Compound & Space group & System & Method & Remark & Result \\
\hline
amorphous multicomponent oxide with In, Ga and Zn cations in a mole ratio of 3:2:1 & - & In atom (bonded to 6 O; 3.83 Å from the defect) at interstitial H (charge -1; as H on metal; nearest metals Ga at 1.5 Å, In at 2.3 Å, Ga at 3.4 Å, Ga at 3.7 Å and Zn at 3.8 Å) & DFT (r2SCAN) & such values missed their lab check, which had only other elements; a learned potential made the glass; usually not the lowest form at this charge; includes a lasting rearrangement of the glass & ¹¹⁵In quadrupolar coupling constant C_Q 397 MHz; asymmetry parameter η of the electric field gradient tensor 0.45 \\
gas-phase dissociative electron attachment e⁻ + Si(nBu)F3 → Si(nBu)F2 + F⁻ & - & - & CCSD(T)//ωB97X-D3(BJ) & not checked against measurements & thermochemical threshold at 0 K 3.78 eV \\
dimerized Si$_{0.5}$Ge$_{0.5}$(100) (2×1) with one Cl adsorbed on every dimer atom & - & one impact of a neutral 25 eV Xe atom, incident along the normal, aimed at a point 0.1 Å from the highest Si atom, on a line that passes 0.64 Å from Cl 1.9 Å above the top and 0.10 Å from Si at the top, slab at 0 K, depths below the host's highest atom, negative above it & r²SCAN molecular dynamics & one trajectory, not a mean & distance between the projectile and the closest atom at time 63.2 fs 2.87 Å; distance between the projectile and the closest atom at time 82.7 fs 3.01 Å; distance between the projectile and the closest atom at time 210.9 fs 3.09 Å; distance between the projectile and the closest atom at time 336.9 fs 3.57 Å; distance between the projectile and the closest atom at time 456.9 fs 3.33 Å; distance between the projectile and the closest atom at time 612.9 fs 4.25 Å \\
the aqueous cleavage of the Si-N bond of Si(NH2)2(OH)-NHSiH3 (a cluster model of silicon nitride) by HF & - & 4 further explicit waters, etchant at 1 mol/L, an alternative to the lowest path found, associative path & PBE0-D3(BJ)/SMD//B3LYP-D4 & this method missed its lab check; ωB97M-V's Si-N barriers are far below those from measured etch rates & Gibbs free energy barrier at 25 °C (largest rise from the reactants or any preceding minimum) 49.2 kJ mol⁻¹ \\
monoclinic zirconium(IV) oxide & P2$_1$/c & Zr-site Pd (PdZr), charge +1, spin 1/2, about C1 symmetry, nucleus: O with 1 Pd at 2.00 Å and 2 Zr at 2.36 to 2.39 Å, with the most spin & r²SCAN on HSE06 geometries & a lower, rearranged state exists & quadrupolar coupling constant χ of oxygen-17 -10.2 MHz; N↑ − N↓ in the atom's Voronoi cell 0.763 electrons \\
H$_2$O* + O* → 2 OH* on Ru(10-15) with 8.9 O·nm⁻² preadsorbed & - & 1.35 nm² cell & harmonic transition-state theory on rev-vdW-DF2 & this method missed its lab check on clean surfaces' barriers; the layer rearranges into a higher form than its reference, and a lower one may exist; the search may have missed a lower arrangement of the layer & log10(k$_f$/s⁻¹) at 200 °C, per site at unit coverages 10.2; log10(k$_f$/s⁻¹) at 300 °C, per site at unit coverages 10.6; log10(k$_f$/s⁻¹) at 400 °C, per site at unit coverages 10.9; log10(k$_{rev}$/s⁻¹) at 300 °C, per site at unit coverages 9.2 \\
Pt at the Σ11 (113)[1-10] symmetric tilt grain boundary in fcc Cu & - & substituting on the most open Cu site, one solute atom per 0.85 nm² & DFT (r2SCAN) & this method missed its lab check & E$_{seg}$ relative to a substitutional site in bulk Cu (negative if bound) -0.14 eV \\
α-cristobalite SiO2(101) with 4.9 single silanols per nm² & - & band of the rock of CH3 bonded to C (mixed with the skeletal bend at CH bonded to two C and O; the 5th highest in wavenumber of 5 such; 2 modes per cell) at the reacting site after the step O-H* + Hf(OiPr)4 → O-Hf(OiPr)3* + iPrOH, 1.6 nm² cell & r²SCAN+rVV10 & such values missed their lab check in r2SCAN+rVV10; the product may have lower forms; less sure, as it couples to atoms that were held & harmonic wavenumber of the lowest mode in the band 412 cm⁻¹; upper end of the band's harmonic frequency range 418 cm⁻¹ \\
amorphous In-Ga-O with In:Ga = 1:2 & - & Ga atom (bonded to 4 O; 2.09 Å from the defect) at an O vacancy (charge +2; the missing O was bonded to 3 Ga; nearest metals Ga at 2.1 Å, Ga at 2.4 Å, Ga at 2.5 Å, In at 3.2 Å and Ga at 3.3 Å) & DFT (r2SCAN) & not checked against measurements; a learned potential made the glass; without the cell's charged background, about 0.2 eV higher per unit of positive charge; with the core hole its sign may differ & initial-state gallium 1s core-electron binding energy minus its mean value in the film without defects 0.01 eV; initial-state ΔBE(Ga 1s) vs. the same atom without the defect 0.02 eV \\
amorphous In-Ga-O with In:Ga = 1:1 & - & In atom (bonded to 4 O; to 5 O without the defect; 2.30 Å from the defect) at an O vacancy (charge +2; the missing O was bonded to 2 In and 1 Ga; nearest metals In at 2.3 Å, In at 2.4 Å, Ga at 3.3 Å, In at 3.4 Å and In at 3.6 Å) & HSE06 on r²SCAN geometries & such values missed their lab check, which had only other elements; a learned potential made the glass & ¹¹⁵In quadrupolar coupling constant C_Q 312 MHz \\
amorphous In-Ga-Zn oxide (In:Ga:Zn = 1:4:1) & - & O atom (bonded to 1 In and 2 Ga; 3.99 Å from the defect) at interstitial H (charge +1; as a hydroxyl; nearest metals Ga at 2.3 Å, Zn at 2.4 Å, Zn at 2.4 Å, Ga at 2.7 Å and Ga at 3.0 Å) & DFT (r2SCAN) & not checked against measurements; a learned potential made the glass; without the cell's charged background, about 0.2 eV higher per unit of positive charge; with the core hole its sign may differ & initial-state oxygen 1s core-electron binding energy minus its mean value in the film without defects -0.23 eV; initial-state ΔBE(O 1s) vs. the same atom without the defect 0.13 eV \\
beta-trisilicon tetranitride & P6$_3$/m & vacancy-Ti pair (VN–TiSi), on the N site with 3 Si neighbours at a mean 1.73 Å, net spin 0 μB at charge +1 and 1 μB at charge 0 & DD-r²SCAN & - & E(0/+) - E$_{VBM}$ 2.30 eV; donor ionization energy (0/+) 4.65 eV \\